Calculated properties

Li2Mo2O10U [P-1] by r²SCAN → bulk modulus K 23 GPa
Bi2SbTe3 [P-3m1] by r2SCAN+rVV10 → ρ 7.47 g/cc, formation energy with respect to competing phases 7 meV per atom, cohesion energy 2.78 eV/atom, Fermi-level density of states 0.02 per eV per atom
HfPt6Rh2 [P-31m] by r²SCAN → ΔHf -0.44 eV/atom
Cu3O4Tl (001) [P4/mmm] by r2SCAN+U+rVV10 → valence band maximum below the vacuum level 4.78 eV
NbO5V [P4/nmm] by r²SCAN → magnetic moment per atom 0.00 Bohr magnetons per atom
O12STe2W [P-1] by r2SCAN+D4 → magnetic moment per atom 0.00 Bohr magnetons per atom
AsIn3Se3 (511) [Cm] by r2SCAN+rVV10 → specific surface energy 0.59 J m-2
CsSc3O5 [Pnma] by r2SCAN+rVV10 → V/N 14.2 Å3/atom
Rh3Bi4 [C2/m], (31-1) surface by r2SCAN+rVV10 → vacuum work function 4.23 eV
N15Sc4Zr8 [C2/m] by r²SCAN → ρ 5.27 g/cc, formation energy with respect to competing phases 76 meV per atom, cohesion energy 6.77 eV/atom, Fermi-level density of states 0.27 per eV per atom
ordered HgSe0.8S0.2 (11-20) [R3m] by the study of adsorption in HSE06+D4 (starting from r2SCAN+rVV10's structures) (remark: at this coverage) → H* adsorption energy ΔE_ads (hybrid DFT, HSE06+D4) 0.40 eV
Ba3SbTe [P3m1] by r2SCAN+rVV10 → ΔHf -1.35 eV/atom
ordered Hf0.25Ti0.75O2 [P-1] by HSE → theoretical minimum direct band gap 4.85 eV
CuNi3Zn4 (101) [I4/mmm], slab: large by the study of adsorption in HSE06+D4 (starting from r2SCAN's structures) → H* adsorption energy ΔE_ads (hybrid DFT, HSE06+D4) -0.78 eV, adsorption energy E_ads of CH3 calculated using HSE06 with the D4 dispersion correction 0.37 eV, ΔΔE_ads(H − CH3) with the D4-corrected HSE06 hybrid functional -1.15 eV
ordered inverse spinel O4SnZn2 [P4_122] by r²SCAN → shear modulus 65 GPa, modulus of elasticity 172 GPa
BO [R-3m] by rev-vdW-DF2 → ΔHf -1.83 eV/atom
KNbO2 [P2_1/m] by r2SCAN+rVV10 → area fraction of {0001} facets in the Wulff shape 37 %
MgO4SnZn (110) [Imma] by r²SCAN → E_ads(H2O) on a metal or metalloid ion -1.39 eV, E_ads(CO) on a metal or metalloid ion -0.56 eV, relative energy of adsorption ΔEad(CO) − ΔEad(H2O) at a surface metal or metalloid ion 0.83 eV
Lu2S4Sr [Cmcm] by the study of doping limits (r2SCAN+rVV10, against HSE06's band edges) → p-type doping limit above the VBM 0.39 eV, CBM energy minus n-type Fermi-level pinning energy -1.31 eV, higher of the two doping limits, each measured into the gap from its band edge 0.39 eV
BiIrSb (100) [P2_1/c] by RPBE → RPBE adsorption energy of H -0.37 eV
As3La2Sr2 [R-3m] by r2SCAN+rVV10 (remark: the magnetic order is undecided) → magnetic moment per atom 0.14 Bohr magnetons per atom
AlCl6Ir [Fdd2] by r2SCAN+rVV10 → ρ 4.10 g/cc, formation energy with respect to competing phases -8 meV per atom, cohesion energy 3.70 eV/atom
Ag14Ca2Pd3 [R-3m] by RPBE (remark: +0.66 eV on another face) → relative adsorption energy Ead(O) − Ead(CO) at the RPBE level 1.89 eV
ordered HgGe0.5Si0.5P2 [I-4] by the study of doping limits (r2SCAN, against HSE06's band edges) → CBM energy minus n-type Fermi-level pinning energy 0.13 eV, p-type doping limit above the VBM 0.18 eV
Dy2Ge6Ni [Cmce] by r²SCAN (remark: 4f moments left out) → magnetic moment per atom 0.00 Bohr magnetons per atom
Ba6IrGa2 [P-62m] by r²SCAN → magnetic moment per atom 0.00 Bohr magnetons per atom
half-Heusler HfPtSn by r2SCAN+rVV10 → bulk modulus K 158 GPa
BeW2 [I4/mcm] by r²SCAN → bulk modulus K 281 GPa
Ba3Cl2Lu2O5 [I4/mmm] by r²SCAN → ρ 6.46 g/cc, formation energy with respect to competing phases -10 meV per atom, cohesion energy 5.98 eV/atom
ordered W0.25Mo0.75N (10-11) [P6_3mc] by GGA-PBEsol → specific surface energy 2.51 J m-2
monoclinic CuO [C2/c] by r2SCAN+U+rVV10 → ΔHf -0.81 eV/atom [experimental value: formation enthalpy = -155.2 kJ/mol (monoclinic, 298 K)]
H2KO4V [Fdd2] by G₀W₀@r2SCAN → lowest direct r2SCAN+G0W0 bandgap 6.99 eV, r2SCAN-based G0W0 direct–fundamental gap difference 0.00 eV